Computed values

| Formula | Symmetry | Theory | Birefringence (n$_{e}$ − n$_{o}$) |
|---|---|---|---|
| cubic LiTaIrAl | No. 216 | LDA | 0.000 |
| Zr4Au4AlGa3 | P-43m | PBEsol | 0.000 |
| RbVN2 | Fd-3m | r2SCAN+D3(BJ) | 0.000 |
| Ta4Pt4AlIn3 | P-43m | PBEsol | 0.000 |